Simulation summary

Q: What does PBE-D3(BJ) give for SiO2 with ATO topology at 362 K and 4 bar?
A: The E_rel (referenced to the quartz form) is 8.5 kJ/mol per T.